Computed values

## Ho2 Mg1 (Cmcm, no. 63)
r2SCAN+rVV10 results
density ρ: 7.04 g/cm^3
density of states at the Fermi level: 0.94 per eV per atom